C13H9NSe [P212121], at 1 GPa / rVV10 / lowest optical-branch frequency at the BZ center (negative for an imaginary mode) 24.51 cm-1
Pt5Si3 [Pbam] / PET-OMAD-S (machine-learned potential) / lowest optical-branch frequency at the BZ center (negative for an imaginary mode) -29.14 cm-1
TaIrCuIn [F-43m] / PET-OMat-S (machine-learned potential) / lowest optical-branch frequency at the BZ center (negative for an imaginary mode) 95.03 cm-1
C13H16Ru [P-1], at 8 GPa / rVV10 / lowest optical-branch frequency at the BZ center (negative for an imaginary mode) 70.79 cm-1
ZrTaHf6 [Amm2] / MACE-MPA-0 (machine-learned potential) (remark: doubtful: it relaxed to a cell whose proportions differ from the given one's by over 8%) / lowest optical-branch frequency at the BZ center (negative for an imaginary mode) -31.50 cm-1
LaTiFe2Ge2 [P-3m1] / SevenNet-l3i5 (machine-learned potential) / lowest optical-branch frequency at the BZ center (negative for an imaginary mode) 63.32 cm-1
Pd5Ag2S [I4mm] / DFT-PBEsol / lowest optical-branch frequency at the BZ center (negative for an imaginary mode) 58.20 cm-1
Pt8Ni [I4/mmm] / PET-OMat-S (machine-learned potential) / lowest optical-branch frequency at the BZ center (negative for an imaginary mode) 82.06 cm-1
Pt5Ag [Cmmm] / EAM (force field) / lowest optical-branch frequency at the BZ center (negative for an imaginary mode) 88.98 cm-1
MnRu2Co [I4/mmm] / SevenNet-l3i5 (machine-learned potential) (remark: not the ground state) / lowest optical-branch frequency at the BZ center (negative for an imaginary mode) 138.6 cm-1
ScZrNi4Al2 [P-6m2] / HSEsol / lowest optical-branch frequency at the BZ center (negative for an imaginary mode) 114.9 cm-1
Ga4AlBAs6 [P3m1] / PET-OMat-S (machine-learned potential) / lowest optical-branch frequency at the BZ center (negative for an imaginary mode) 38.98 cm-1
CaIrNi [Imma] / PET-OMat-S (machine-learned potential) / lowest optical-branch frequency at the BZ center (negative for an imaginary mode) 81.58 cm-1
MnCrP2 [P63/mmc] / DFT-PBEsol / lowest optical-branch frequency at the BZ center (negative for an imaginary mode) 152.8 cm-1
Co3CuO [Pm-3m] / PET-OMat-S (machine-learned potential) / lowest optical-branch frequency at the BZ center (negative for an imaginary mode) 64.18 cm-1
Ti3Co4Pt [R-3m] / EAM (force field) / lowest optical-branch frequency at the BZ center (negative for an imaginary mode) 81.59 cm-1
SrMg2Au2Si2 [R-3m] / PET-MAD-S 1.6 (machine-learned potential) / lowest optical-branch frequency at the BZ center (negative for an imaginary mode) 46.21 cm-1
C4H7N3Te2 [P21/c] / rVV10 / lowest optical-branch frequency at the BZ center (negative for an imaginary mode) 19.22 cm-1
TiRuCoCu [Pmmm] / MACE-MPA-0 (machine-learned potential) (remark: doubtful: it relaxed to a cell whose proportions differ from the given one's by over 8%) / lowest optical-branch frequency at the BZ center (negative for an imaginary mode) 127.5 cm-1
LaHg2Tl [Fm-3m] / DFT-PBEsol / lowest optical-branch frequency at the BZ center (negative for an imaginary mode) 70.46 cm-1
Ag2NiAl4 [R-3m] / PET-OMat-S (machine-learned potential) / lowest optical-branch frequency at the BZ center (negative for an imaginary mode) 30.14 cm-1
HgZn3S4 [P3m1], +2% biaxial strain in the (0001) plane, other dimensions held / DFT-PBEsol / lowest optical-branch frequency at the BZ center (negative for an imaginary mode) 31.85 cm-1
RuPtRhAl [F-43m] / MACE-MPA-0 (machine-learned potential) / lowest optical-branch frequency at the BZ center (negative for an imaginary mode) 117.3 cm-1
PbHg4S5 [I4/mmm] / PET-OMat-S (machine-learned potential) / lowest optical-branch frequency at the BZ center (negative for an imaginary mode) 20.96 cm-1